| formula | system | functional | remark | solute segregation energy, referenced to a substitutional site in bulk CuAl₂ (negative values favour segregation) [eV] |
|---|---|---|---|---|
| Mn substituting for Cu at the Σ5 (310)[001] symmetric tilt grain boundary in θ-CuAl₂ | replacing Cu at the grain-boundary plane, solute density 1/0.91 nm⁻² | r2SCAN | not checked against measurements | 0.10 |